DFT results

Q: What does DFT (r2SCAN) give for AuScTe (No. 129)?
A: The rigidity modulus is 19 GPa and the Young's modulus of elasticity is 54 GPa.

Q: What does r2SCAN+rVV10 give for ScHfTiB6 (No. 187)?
A: The magnetization M is 0.0 μB per atom.

Task: estimate the G₀W₀@r2SCAN result for CuAl (No. 221).
Answer: inelastic lifetime τ of 2 eV electrons in the G0W0 approximation 11.6 fs, electron inelastic mean free path λ at 2 eV in the G0W0 approximation 17.9 nm, electron inelastic mean free path λ at 5 eV in the G0W0 approximation 4.4 nm, inelastic lifetime τ of 2 eV holes in the G0W0 approximation 16.9 fs and inelastic scattering length of holes at 2 eV in the G0W0 approximation 17.9 nm

Q: What does r2SCAN+rVV10 give for RhBi3 (No. 62)?
A: The mean atomic volume is 27 Å3/atom.